Computed values

| compound | space group | system | functional | remark | surface energy [J/m^2] |
|---|---|---|---|---|---|
| AlCu | R-3m | (10-10) surface, 5.6 Å film | PBEsol | doubtful: it includes the strain energy of another functional's geometry | 1.44 |
| N4 Nb3 Ta1 | P-6m2 | (11-20)-oriented surface, thickness t = 4.5 Å | PBE | - | 2.43 |